Calculated properties

Calculations on a (0001) film of CrAl3 (about 9 Å thick) with LDA yield a work function of 4.59 eV.

With LDA, we obtain for Pd4Ag5 (001) (I4/mmm, #139) (6.0 Å thick layer) (remark: doubtful: the k-mesh, or the interpolation on it, may be too coarse) a work function of 5.07 eV.

With HSE06, we obtain for a (100) slab of MgPtIn (roughly 14 Å in thickness, outermost In sites occupied by Sn) a work function of 4.01 eV.

With HSE06, we obtain for MgHf2C (11-20) (R3m, #160) (8.1 Å thick layer) a work function of 3.39 eV.

Calculations on Hf4AlC2Te (11-20) (P-6m2, #187) (8.4 Å thick layer) with v2-sregTM yield a work function of 3.73 eV.

Calculations on a (100) slab of Y8Ag2Ga (approximately 8 Å thick, indexed in the ordered unit cell, with Cd on the outermost Ag sites) with mBEEF yield a work function of 3.46 eV.

Calculations on the (110) surface of LaScZn2 (P4/mmm) (4.9 Å film) with HSE12s yield a work function of 3.22 eV.

Calculations on a (110) slab of Zr3AlN (roughly 10 Å in thickness, outermost Al sites occupied by Zn) with r²SCAN yield a work function of 3.19 eV.

Calculations on ordered Zr0.25Ti0.75N (100) (I4/mmm, #139) (4.3 Å thick layer) with EV93 yield a work function of 2.20 eV.

With HSEsol, we obtain for Au3Sn4 (100) (C2/m, #12) (7.5 Å thick layer) a work function of 4.44 eV.

With BEEF-vdW, we obtain for the (100) surface of MoRh2 (Pnma) (7.1 Å film) a work function of 4.89 eV.

Calculations on a 2D sheet of TaSn2S2Se4 (C2/m, #12) (thickness 1 layer) with rev-vdW-DF2 yield a work function of 5.55 eV.

With PBEsol, we obtain for a (10-10) film of Sc3Ru2NiSn3 (about 13 Å thick (on the ordered crystal's own axes), with Hf for the outermost Sc) a work function of 4.25 eV.

With HISS, we obtain for LaAgZn2 (100) (Pnma, #62) (10.5 Å thick layer) a work function of 3.18 eV.

Calculations on AgF2 (101) (I4/mcm, #140) (3.7 Å thick layer) with PBEsol yield a work function of 6.78 eV.

With r²SCAN, we obtain for NaLi2CrO4 (100) (I-42m, #121) (7.5 Å thick layer) a work function of 4.66 eV.